{"formula": "Ir(100): cyclo[C(CH2O)CHCHCHCH]* → cyclo[C(CH2)CHCHCHCH]* + O*", "xc": "optB88-vdW//rev-vdW-DF2", "remark": "the same calculation in rev-vdW-DF2 missed its lab check; the barrier may be too low, as DFT didn't follow the whole path", "activation energy from the adsorbed reactant [eV]": 0.78}
{"formula": "reaction Si3H8* → SiH3SiH2SiH2* + H* on Ni-terminated δ-Ni2Si(100) (axes b < a < c) precovered with 5.7 CO per nm²", "case": "simulation cell of 1.05 nm² in the surface plane", "xc": "r2SCAN+rVV10//rev-vdW-DF2", "remark": "the same calculation in rev-vdW-DF2 missed its lab check on clean surfaces' barriers; the layer rearranges into a higher form than its reference, and a lower one may exist; it may split as it lands", "activation energy from the adsorbed reactant [eV]": 0.04}
{"formula": "the reaction CH3CHC* → CH2CHC* + H* on Mo/Si-terminated tetragonal MoSi2(110)", "xc": "r2SCAN+rVV10//rev-vdW-DF2", "remark": "the same calculation in rev-vdW-DF2 missed its lab check", "activation energy from the adsorbed reactant [eV]": 0.67}
{"formula": "SiH3N(CH3)2* dissociation into SiH2N(CH3)2* and H* on Si-terminated TaSi2(10-12) with 15.7 preadsorbed F atoms per nm²", "case": "simulation cell of 1.53 nm² in the surface plane", "xc": "rev-vdW-DF2", "remark": "this method missed its lab check on clean surfaces' barriers; the surface itself rearranges; the layer rearranges into a lower form than its reference; it may split as it lands; the layer has a lower arrangement that the search missed; the barrier may be too high, as the path starts above the reactants' lowest state; counts from the reactant's rearranged layer; the top may be too high, as its layer is in a higher form than the reactant's; the search may have missed a lower arrangement of the layer; may include a further rebuilding of the surface", "activation energy from the adsorbed reactant [eV]": 0.87}
{"formula": "the reaction Al(CH3CH(CH2)CH3)F* → Al(CH3CH(CH2)CH3)* + F* on Al-terminated NiAl(100)", "xc": "rev-vdW-DF2", "remark": "this method missed its lab check", "activation energy from the adsorbed reactant [eV]": 0.38}
{"formula": "Ni(CH2CHCH2)2* → Ni(CH2CHCH2)* + CH2CHCH2* on Cl-precovered, Si-terminated NiSi2(111) (7.8 Cl/nm²)", "case": "simulation cell of 1.15 nm² in the surface plane", "xc": "r2SCAN+rVV10//rev-vdW-DF2", "remark": "the same calculation in rev-vdW-DF2 missed its lab check on clean surfaces' barriers; it may split as it lands; the surface itself rearranges; the layer rearranges into a higher form than its reference, and a lower one may exist", "activation energy from the adsorbed reactant [eV]": 1.06}
{"formula": "Mo(NH2)(HI)I3_ads → Mo(NH2)I3_ads + HI_ads on Mo2N(001) (β phase, Mo/N surface termination)", "xc": "rev-vdW-DF2", "remark": "this method missed its lab check; the program warned about an electronic state; only an estimate, as no saddle converged", "activation energy from the adsorbed reactant [eV]": 0.21}
{"formula": "reaction MoH2(EtCp)2* → MoH(EtCp)2* + H* on Mo(110) precovered with 1.7 (EtCp) per nm²", "case": "simulation cell of 1.75 nm² in the surface plane", "xc": "rev-vdW-DF2", "remark": "this method missed its lab check on clean surfaces' barriers; an adsorbate's ring lies on the surface, and has nearly left its metal", "activation energy from the adsorbed reactant [eV]": 0.18}
{"formula": "the reaction H2* → 2 H* on Al-terminated θ-CuAl2(001) precovered with 21.9 H per nm²", "case": "1.46 nm² cell", "xc": "RPBE//rev-vdW-DF2", "remark": "a stray imaginary mode, so a lower structure may lie near; the surface itself rearranges; the layer rearranges into a higher form than its reference, and a lower one may exist", "activation energy from the adsorbed reactant [eV]": 1.63}
{"formula": "elementary step AlH(CH3)Cl* → AlH(CH3)* + Cl* on the Al/Cu-terminated η2-CuAl(001) surface, with cell axes ordered b < c < a", "xc": "rev-vdW-DF2", "remark": "this method missed its lab check", "activation energy from the adsorbed reactant [eV]": 0.43, "transition-state level on the energy profile, with the gas-phase reactant as zero [eV]": -1.63}
{"formula": "reaction Al(Me-amd)(CH3)* → Al(Me-amd)* + CH3* on Al-terminated Ni2Al3(10-11)", "case": "Me-amd: N,N'-dimethylacetamidinate", "xc": "r2SCAN+rVV10//rev-vdW-DF2", "remark": "the same calculation in rev-vdW-DF2 missed its lab check; the saddle has no imaginary mode on a rigid slab", "activation energy from the adsorbed reactant [eV]": 1.50}
{"formula": "SiHCl3* → SiCl3* + H* on the Si-terminated CoSi2(111) surface with 1.8 PF3/nm² preadsorbed", "case": "simulation cell of 1.12 nm² in the surface plane", "xc": "r2SCAN+rVV10//rev-vdW-DF2", "remark": "the same calculation in rev-vdW-DF2 missed its lab check on clean surfaces' barriers; DFT didn't follow the whole path", "activation energy from the adsorbed reactant [eV]": 0.49, "transition-state level on the energy profile, with the gas-phase reactant as zero [eV]": 0.00, "change in apparent activation energy relative to the clean surface, both measured from the gas phase [eV]": -0.14}